Calculations on an Ga3≡N• dangling bond near the Si3N4/polar GaN interfaces (0.8 Å into the GaN from interface 2, the N face, (000-1), of GaN against Si3N4, total charge 0, reaction: N-H + H′2 → N-H′ + HH′) with RPBE (remark: one path at one site in one model; an end point may not be fully relaxed; the path dips below its start; not checked against measurements) yield an initial state (IS) energy with the noninteracting neutral passivated defect and H2 gas molecule as the reference of 0.83 eV.
Calculations on an O dangling bond (backed by one Si) near the interface of SiO2 on Si(001) (model 2) (3.4 Å into the amorphous SiO2 from interface 2, total charge 0, reaction: O-H + H′2 → O-H′ + HH′) with r²SCAN (remark: one path at one site in one model; the same calculation in HSE06 missed its lab check) yield an initial state (IS) energy with the noninteracting neutral passivated defect and H2 gas molecule as the reference of 0.34 eV, a transition-state energy relative to the isolated neutral passivated site and gas-phase H2 of 2.89 eV and an energy of the final state with respect to the neutral passivated site alone and a free H2 molecule of 0.31 eV.